Simulation summary

| Formula | Symmetry | Case | Functional | Remark | Result |
|---|---|---|---|---|---|
| TiCo6P4 | P-6m2 | Cl substituting for P (6-fold site), 1 in 12 | DFT-PBEsol | - | average DOS within approximately ±0.4 eV of the Fermi level 0.852 states/eV per atom |
| InZnVF6 | P312 | - | PBEsol+U | - | magnetic moment 0.22 μ_B/atom |
| Mg3Ga2Al | - | slab model of the (010) surface, about 7 Å thick ({001} on the underlying tetragonal axes), with Cd for the outermost Mg | PBEsol+D3(BJ) | doubtful | E_vac − E_F 4.25 eV |
| YAgSeTe | C2/m | - | r2SCAN0 | - | calculated band gap 3.20 eV |
| tetragonal FePt2 | I4/mmm, no. 139 | (001) face, 17.0 Å film | MS-B86bl | - | average DOS within approximately ±0.2 eV of the Fermi level 0.665 states/eV per atom; spin polarization near E_F -31.05 %; maximum spin magnetic moment on a single atom 3.189 μ_B |
| Ag2PdF4 | - | slab model of the (010) surface, about 9 Å thick (on the ordered crystal's own axes), with Cl for the outermost F | HSEsol | - | conduction band minimum below the vacuum level 4.13 eV |
| orthorhombic Fe2PdAl2B2 | Cmmm, no. 65 | neutral missing B atom, 35-atom cell | PBEsol+DMFT | - | largest screened d-shell local moment in the paramagnetic phase 0.707 μ_B; largest instantaneous d-shell moment m_inst 1.776 μ_B |
| cubic Fe3AuN | Pm-3m, no. 221 | - | DFT-PBEsol | - | unit cell dimension a 3.825 Å; mass per unit volume 11.23 g/cm³; avg. NN distance r_NN 2.071 Å; average distance from Fe to its 2 nearest neighbors 1.913 Å |
| trigonal Sc3GaAl2N6 | P3m1, no. 156 | substitutional O on the N site (site 6 of 6), 1 in 18 | DFT-r2SCAN | - | unit cell dimension a 3.302 Å; c 15.99 Å; average distance from the dopant site to its 4 nearest neighbors 2.094 Å; lattice volume change on a per-atom basis 0.462 % |
| hexagonal HfCuZn | P-62m, no. 189 | (10-10) face, 5.8 Å film | r2SCAN+SOC | - | E_vac − E_F 3.87 eV |
| Ta10Ge5Si | F222 | - | DFT-HSE06 | - | average DOS within approximately ±0.4 eV of the Fermi level 0.305 states/eV per atom |
| Ti6IrPd | Pm-3 | Ag substituting for Ir, 1 in 4 | r2SCAN+rVV10 | - | energy of substitution 2.21 eV |
| MgTl2SiSe4 | I-42m | (100) surface, 11.9 Å film | LAK | - | conduction band minimum below the vacuum level 4.76 eV |
| MoCoNi2Si5 | Imm2 | (010) surface, 3.8 Å film | DFT-r2SCAN | - | E_vac − E_F 4.76 eV |
| triclinic Cs3RbLi4Si2O8 | P1, no. 1 | - | PBE0 | - | calculated band gap 6.48 eV |
| rhombohedral SrZnO2 | R-3m, no. 166 | - | MACE-MPA-0+D3(BJ) (machine-learned potential) | without LO-TO splitting | ω_max(Γ) 736 cm⁻¹ |
| orthorhombic Sc3Te4 | Cmmm, no. 65 | substitutional La on the Sc site (site 1 of 2), 1 in 12 | DFT (LDA) | doubtful: it includes the strain energy of another functional's geometry | energy of substitution 0.02 eV |
| orthorhombic KPbBr3 | Cmcm, no. 63 | - | DFT-r2SCAN | - | atomic volume 35.0 Å^3/atom |
| orthorhombic TaVGe | Imma, no. 74 | - | BEEF-vdW | - | calculated band gap 0.00 eV |
| monoclinic MgBe2Te3 | Cc, no. 9 | substitutional Ga on the Be site (site 1 of 2), 1 in 12 | WC | doubtful: the moment doesn't fit the electron count, so bands are partly filled on this k-mesh | total spin moment m_s of the cell 0.587 μ_B; maximum spin magnetic moment on a single atom 0.111 μ_B |
| triclinic Cd10SSe5Te4 | P1, no. 1 | substitutional As on the Te site (site 1 of 4), 1 in 8 | DFT-r2SCAN | doubtful: the moment doesn't fit the electron count, so bands are partly filled on this k-mesh | total spin moment m_s of the cell 0.556 μ_B; maximum spin magnetic moment on a single atom 0.160 μ_B |
| monoclinic In2AsSb | Pm, no. 6 | neutral Sb on the In site (site 3 of 6), 24-atom cell, from the pure elements | DFT-r2SCAN | - | formation energy 1.85 eV |
| orthorhombic InAlS3 | Cmc21, no. 36 | two-dimensional structure, 1 layer | HSE06+D3 | - | calculated smallest valence-to-conduction band gap at the same k-point 3.359 eV |
| Sc2ZrAl6 | P6/mmm | - | r2SCAN+D3(BJ) | - | average DOS within approximately ±0.4 eV of the Fermi level 0.339 states/eV per atom |